hybrid DFT (HSE06) run on (100) Mn3Zn2Ga2 surface [C2/m], thickness t = 13.4 Å finished: density of states within about 0.2 eV of the Fermi energy = 0.344 states/eV per atom, spin polarization near E_F = -25.04 %, maximum site-projected spin moment = 3.965 Bohr magnetons
DFT (r2SCAN) run on (110) Ti3Co5Al2 surface [P4/mmm], thickness t = 8.2 Å (remark: doubtful) finished: density of states within about 0.2 eV of the Fermi energy = 0.515 states/eV per atom, spin polarization near E_F = 11.74 %, maximum site-projected spin moment = 1.333 Bohr magnetons